crystal & symmetry & theory & net magnetization [μB/atom] \\
\hline
CuBS$_{2}$ & P$\bar{1}$, triclinic & r2SCAN meta-GGA & 0.00 \\